Simulation summary

HfZrCu2Ga2 (space group P-6m2), P-6m2 order with 25% unlike pairs
functional: PET-OMAD-S (machine-learned potential)
remark: doubtful: the cells may differ in a second way, such as a distortion that only some of them made, so their differences needn't come from the stated change
energy relative to the P-6m2 order with 50% unlike pairs: -7.635 meV/atom